Calculations on an N atom (in C4H14HfN3; bonded to 2 C and Hf; one of 2 alike) of the adsorbed product of the step N-Hf(NMe2)3* + NH3 → N-Hf(NH2)(NMe2)2* + HNMe2 (earlier: Hf(NMe2)4 binds at N-H and loses NMe2 as HNMe2) on β-Si3N4(0001) slab terminated by 6.0 NH2 and 6.0 NH per square nanometer of surface (surface concentration Γ = 0.67 nm⁻²) with PBEsol ΔSCF on r2SCAN+rVV10 geometries (remark: its lab check passed, but had no case like this; the product may have lower forms) yield a N 1s binding energy (referenced to the vacuum level of the adsorbate-free surface, calibrated to one measured line) of 401.35 eV and a binding energy offset of the nitrogen 1s photoemission peak from the substrate's own peak of 0.80 eV.
Calculations on an N atom (bonded to 2 C and Hf, and to Si of the surface) of intact adsorbed Hf(NEtMe)4 on dried amorphous SiO2, with strained, exposed Si and 1.4 free OH per nm² (coverage 0.69 per nm²) with HSE06 ΔSCF on r2SCAN+rVV10 geometries (remark: its lab check passed, but had no case like this; one small patch, and a learned potential made the glass; the surface is metastable, as it has a lower form; at best metastable, as a reacted form is lower) yield a N 1s binding energy (referenced to the vacuum level of the adsorbate-free surface, calibrated to one measured line) of 404.95 eV.